Calculations on the dilute point defect Sr$_\text{Ru}$ in rutile ruthenium dioxide with r2SCAN yield an enthalpy of solution at saturation of 2.22 eV and a ΔV on adding the solute of 15.0 Å³ per solute atom.
With r2SCAN, we obtain for a single silicon impurity atom in orthorhombic MnAl$_6$ (remark: it replaces Al) an enthalpy of solution at saturation of 0.57 eV and a ΔV on adding the solute of -5.9 Å³ per solute atom.
Calculations on a single manganese impurity atom in hexagonal MoRu$_7$ (space group P$\bar{6}$m2) with r2SCAN (remark: it replaces Ru) yield an enthalpy of solution at saturation of 0.36 eV, a ΔV on adding the solute of -0.2 Å³ per solute atom and a magnetic moment of the solute atom of 3.2 μ_B.
Calculations on a single silicon impurity atom in hexagonal Mn$_6$Ge$_2$B (space group P$\bar{6}$2m) with r2SCAN (remark: it replaces B) yield an enthalpy of solution at saturation of -0.26 eV, a ΔV on adding the solute of 7.9 Å³ per solute atom and a magnetic moment of the solute atom of -0.2 μ_B.